- Janus SnSSe (space group P3m1), P3m1 order with 50% unlike pairs: r²SCAN+D3(BJ) (remark: doubtful: it includes the strain energy of another functional's geometry) E − E(P3m1 order, 20% unlike pairs) 2.234 meV per atom
- ZnCdMg₂O₄ (space group P3m1), P3m1 chemical order, 30% hetero-pairs: HSE06 hybrid DFT (remark: doubtful: it includes the strain energy of another functional's geometry) E − E(P3m1 order, 20% unlike pairs) 3.088 meV per atom